crystal  space group  case  theory  remark  isotropic ²⁹Si hyperfine coupling a [MHz]  axial ²⁹Si hyperfine coupling b (A∥ = a + 2b) [MHz]
4H-SiC  P63mc, no. 186  carbon-site fluorine complexed with silicon-site vanadium, 4H polytype, charge 0, spin 1, on the hexagonal site of Si and the quasi-cubic site of C, about Cs symmetry, nucleus: Si with 4 C at 1.85 to 1.91 Å, 3.09 Å from the atom with the most spin, mean of 2 alike  PBEsol on HSE06 geometries  the isotropic part lacks core polarization  -21.2  -0.93
zinc-blende SiGe  F-43m  Cd on Si's site, an ordered alloy, charge -1, spin 1/2, about Cs symmetry, nucleus: Si with 4 Ge at 2.39 to 2.41 Å, 6.2 Å from the atom with the most spin, mean of 2 alike  PBEsol on HSE06 geometries  sensitive to the k-mesh; the isotropic part lacks core polarization  -8.05  -3.36
sinoite (Si2N2O)  -  boron–phosphorus complex (B_Si–P_Si), charge -1, spin 1/2, about C1 symmetry, nucleus: Si with 1 O at 1.63 Å and 3 N at 1.71 to 1.74 Å, 3.16 Å from the atom with the most spin  DFT-HSE06  this charge is never the stable one; the isotropic part lacks core polarization  -60.9  -3.58
zircon-type ZrSiO4  -  aluminum–yttrium complex (Al_Si–Y_Zr), charge -1, spin 1/2, about Cs symmetry, nucleus: Si with 4 O at 1.61 to 1.63 Å, 4.02 Å from the atom with the most spin  r²SCAN on HSE06 geometries  the isotropic part lacks core polarization  0.79  -0.19
Si-I  -  gold–manganese complex (Au_Si–Mn_i), charge +1, spin 3/2, about C3v symmetry, nucleus: Si with 4 Si at 2.35 to 2.37 Å, 6.08 Å from the atom with the most spin, mean of 6 alike  PBEsol on HSE06 geometries  may be spin-contaminated; sensitive to the k-mesh; the isotropic part lacks core polarization  2.89  0.81
β-Si3N4  P63/m  interstitial Ag, charge -2, spin 1/2, about Cs symmetry, nucleus: Si with 4 N at 1.80 to 1.92 Å and 1 Si at 2.37 Å, with the most spin, mean of 2 alike  r²SCAN on HSE06 geometries  this charge is never the stable one; the isotropic part lacks core polarization  -163  -23.7
hafnon (HfSiO4)  -  hafnium-site iron, charge -1, spin 5/2, about D2d symmetry, nucleus: Si with 4 O at 1.62 to 1.63 Å, 3.56 Å from the atom with the most spin, mean of 4 alike  DD-PBE0 on HSE06 geometries  the isotropic part lacks core polarization  -2.21  -0.55